Computed values

At the CCSD(T) with measured sublimation enthalpies level, Pt(s) formation from PtF6(g) and 3 SiH4(g) with 3 SiF2(g) and 6 H2(g) as by-products shows a ΔH_r at 298 K of -14.79 eV. According to ωB97M-V with measured sublimation enthalpies, the reaction 1/2 [Cu(iPr-amd)]2(g) + 1/4 O2(g) → Cu(s) + CH3CH(CH3)NC(CH3)NC(CH3)CH3(g) + 1/2 H2O(g) (iPr-amd: N,N'-diisopropylacetamidinate) (remark: this method missed its lab check) has a ΔH_r at 298 K of -0.75 eV. At the ωB97M-V with measured sublimation enthalpies level, the reaction Rh(MeCp)(chd)(g) + 63/2 H2O2(g) → Rh(s) + 12 CO2(g) + 39 H2O(g) (chd: 1,3-cyclohexadiene) (remark: this method missed its lab check) shows a ΔH_r at 298 K of -103.43 eV. According to ωB97M-V with measured sublimation enthalpies, the reaction W((CH3)3CN)2(N(CH3)2)2(g) + CH3CH(CH3)OH(g) → W(s) + 2 CH3C(CH3)NH(g) + CH3C(CH3)O(g) + 2 CH3NCH2(g) + 2 CH4(g) (remark: this method missed its lab check) has a ΔH_r at 298 K of 1.96 eV. According to CCSD(T) with measured sublimation enthalpies and rev-vdW-DF2's formation energy of the solid, the reaction ScI3(g) + 5/2 SiH3Cl(g) → ScSi(s) + 3/2 SiI2(g) + 5/2 H2(g) + 5/2 HCl(g), per ScI3 consumed has a ΔH_r at 298 K of 4.10 eV. At the ωB97M(2) with measured sublimation enthalpies level, the reaction Ni(dmap)2(g) + CH3CH(CH3)OH(g) → Ni(s) + CH3C(CH3)O(g) + 2 HCN(g) + 2 CO(g) + 6 CH4(g) (dmap: 1-dimethylamino-2-propoxide) (remark: the same calculation in ωB97M-V missed its lab check) shows a ΔH_r at 298 K of 1.79 eV. According to ωB97M-V with measured sublimation enthalpies and rev-vdW-DF2's formation energy of the solid, the deposition of solid MoSi2 by MoO2Cl2(g) + Si2Cl6(g) + 6 H2(g) → MoSi2(s) + 8 HCl(g) + 2 H2O(g) (remark: this method missed its lab check) has a ΔH_r at 298 K of 1.75 eV. According to ωB97M-V with measured sublimation enthalpies and rev-vdW-DF2's formation energy of the solid, the reaction Co(EtCp)2(g) + 2 SiCl4(g) + 9 H2(g) → CoSi2(s) + 7 C2H4(g) + 8 HCl(g) (remark: this method missed its lab check) has a ΔH_r at 298 K of 6.17 eV. According to ωB97M(2) with measured sublimation enthalpies and rev-vdW-DF2's formation energy of the solid, the reaction Ru(Me-amd)2(CO)2(g) + 6 AlH3(N(CH3)3)(g) → RuAl6(s) + 6 N(CH3)3(g) + 4 HCN(g) + 2 CO(g) + 8 H2(g) + 4 CH4(g) (Me-amd: N,N'-dimethylacetamidinate) (remark: the same calculation in ωB97M-V missed its lab check) has a ΔH_r at 298 K of 2.00 eV. At the CCSD(T) with measured sublimation enthalpies and rev-vdW-DF2's formation energy of the solid level, the reaction RhF6(g) + 7 AlI3(g) → RhAl(s) + 6 AlFI2(g) + 9/2 I2(g) shows a ΔH_r at 298 K of -11.13 eV. At the CCSD(T) with measured sublimation enthalpies and rev-vdW-DF2's formation energy of the solid level, the reaction Ni(dmap)2(g) + 4 SiH3Cl(g) → NiSi2(s) + Hdmap(g) + CH3N(CH3)CH2C(CH3)O(g) + 2 SiH2Cl2(g) + 4 H2(g) (Hdmap: 1-dimethylamino-2-propanol, dmap: 1-dimethylamino-2-propoxide) shows a ΔH_r at 298 K of -1.09 eV. At the CCSD(T) with measured sublimation enthalpies and rev-vdW-DF2's formation energy of the solid level, the reaction TaI5(g) + 3 Al(CH3)3(g) → Al3Ta(s) + 2 C2H6(g) + 5 CH3I(g) shows a ΔH_r at 298 K of 1.16 eV. At the ωB97M(2) with measured sublimation enthalpies level, the reaction Ru(dmpd)2(g) + 11 O2(g) → Ru(s) + 8 CO2(g) + 6 CO(g) + 11 H2(g) (dmpd: 2,4-dimethylpentadienyl) (remark: the same calculation in ωB97M-V missed its lab check) shows a ΔH_r at 298 K of -39.65 eV. At the ωB97M(2) with measured sublimation enthalpies level, the reaction Co(Me-amd)2(g) + 8 H2O(g) → Co(s) + 4 CO2(g) + 4 HCN(g) + 15 H2(g) (Me-amd: N,N'-dimethylacetamidinate) (remark: the same calculation in ωB97M-V missed its lab check) shows a ΔH_r at 298 K of 7.92 eV. At the CCSD(T) with measured sublimation enthalpies level, the reaction Ir(hfac)(CO)2(g) + CH3OH(g) + 7/2 O2(g) → Ir(s) + 3 CF2O(g) + 3 CO2(g) + 2 CO(g) + 3/2 H2(g) + H2O(g) (hfac: hexafluoroacetylacetonate) shows a ΔH_r at 298 K of -14.01 eV. According to ωB97M(2) with measured sublimation enthalpies, the reaction MoOCl4(g) + 3 HCOOH(g) → Mo(s) + 3 CO2(g) + 4 HCl(g) + H2O(g) (remark: the same calculation in ωB97M-V missed its lab check) has a ΔH_r at 298 K of -0.85 eV.